Computed values

melt-quenched amorphous InGaZnO4 (quench rate 270 K/ps), Zn atom (with a share of the trapped electrons; neighbours O at 1.90, 1.97 and 2.48 Å; nearest metal Zn at 2.68 Å; 1.4 Å from the defect) at an O vacancy (charge 0; the missing O was bonded to 1 In and 2 Zn; nearest metals Zn at 1.4 Å, In at 1.7 Å, Zn at 1.8 Å, In at 3.2 Å and Zn at 3.5 Å) | HSE06 ΔSCF on r²SCAN geometries (remark: not checked against measurements; a learned potential made the glass; the structure isn't a minimum in HSE06) | Zn 2p core-level binding energy shift relative to the Zn average in the defect-free film 0.46 eV